Simulation summary

| formula | symmetry | case | theory | remark | result |
|---|---|---|---|---|---|
| CaGeO3 | C2/c | (001) surface, 10.7 Å film | DFT-r2SCAN | - | specific surface energy 0.85 J/m^2 |
| Hf2NiCu3Ga2 | P3m1 | (11-20) surface, 10.3 Å film | DFT-HSE06 | - | WF 4.60 eV |
| cubic NbMnCoGa | #216 | - | HISS | doubtful | calculated minimum direct band gap 2.026 eV |
| BaCaRu2O6 | Pmn21 | - | MS-PBEl | doubtful: it includes the strain energy of another functional's geometry | enthalpy of formation -1.66 eV/atom |
| orthorhombic NbMo2ReS8 | #25 | fluorine substitutional on sulfur (next to 1 Mo and 2 Nb), on 1 of 16 sublattice sites | r2SCAN+D3(BJ)-ATM | - | density of states within about 0.4 eV of the Fermi energy 0.309 states/eV per atom |
| monoclinic Cd6S5Se | #10 | phosphorus substitutional on sulfur (site 3 of 3), on 1 of 10 sublattice sites | AM05 | doubtful: it includes the strain energy of another functional's geometry | ΔE_sub 1.83 eV |
| orthorhombic Li6Be3Si2Ge | #44 | - | WC | doubtful: the gap is so narrow that the bands may be inverted | hole effective mass mh* harmonically averaged over directions 0.115 m_e |
| Sc2Ti2CBi2 | - | (001) thin film, thickness t ≈ 15 Å (ordered-cell indices), Hf substitution at the outermost Sc sites | BLYP | - | density of states within about 0.2 eV of the Fermi energy 0.706 states/eV per atom |
| monoclinic CrMnSe4 | #10 | - | HISS | - | magnetic moment per atom 0.86 Bohr magnetons per atom |
| RuPt12Pd3 | P4/mmm | Au substituting for Pt (site 4 of 5), 1 in 24 | DFT-r2SCAN | - | ΔE_sub 0.49 eV |
| hexagonal Hf2NiAsP(10-10) surface | #194 | 9.8 Å thin film | r2SCAN+rVV10 | doubtful: it includes the strain energy of another functional's geometry | specific surface energy 2.17 J/m^2 |
| CuBi2S4 | C2/m | - | DFT-PBEsol | - | enthalpy of formation -0.30 eV/atom |
| hexagonal La2Rh3Zn(10-10) surface | #194 | 14.5 Å thin film | DFT-HSE06 | - | WF 2.82 eV |
| tetragonal NbRh2Al3(110) surface | #123 | 10.4 Å thin film | HSEsol+SOC | - | density of states within about 0.2 eV of the Fermi energy 0.449 states/eV per atom |
| tetragonal Ti5MoZn4 | #123 | neutral zinc antisite on the titanium site (site 2 of 3), 40-atom supercell | DFT-r2SCAN | - | density of states within about 0.4 eV of the Fermi energy 0.778 states/eV per atom |
| monoclinic La3Pd2Sn4 | #12 | - | r2SCAN+SOC | - | density of states within about 0.2 eV of the Fermi energy 0.502 states/eV per atom |